DFT (r2SCAN) run on orthorhombic Hf2ZrGa3 [Cmmm, orthorhombic] finished: mean density of states in a window of roughly ±0.2 eV centred on EF = 0.584 states/eV per atom
BEEF-vdW run on cubic PdRhIn2 [Fm-3m, cubic] finished: mean density of states in a window of roughly ±0.2 eV centred on EF = 0.553 states/eV per atom, average electron speed at the Fermi level = 6.418 10⁵ m/s, shear modulus (VRH average) = 27.31 GPa, Young's modulus E in the Hill approximation = 76.15 GPa, second-order elastic constant C11 = 130.4 GPa, second-order elastic constant C12 = 114.6 GPa